Simulation summary

At the OFR2 level, orthorhombic Cu₃Ni₃Sn₂ [Fmmm, no. 69] (under biaxial strain of -1.5% in the (100) plane) shows an electronic density of states near the Fermi level (within about 0.2 eV) of 0.542 states/eV per atom.
According to DFT (PBEsol), tetragonal NiAu [P4/nmm, no. 129] (remark: doubtful) has a lattice parameter c of 6.828 Å.
At the DFT (r2SCAN) level, orthorhombic MnFeB₂ [Imm2, no. 44] shows a formation energy per atom of 0.0 eV/atom.
At the HSEsol level, rhombohedral V₃Mo₃Sn₂ [R32, no. 155] shows a cell volume per atom of 15 A^3/atom.